DFT results

crystal  case  theory  ω at 50% κ_ph accumulation (100 nm grains) [1/cm]  ω at 90% κ_ph accumulation (100 nm grains) [1/cm]
ahlfeldite (NiSeO₃·2H₂O)  at 300 K  r²SCAN+U  63  138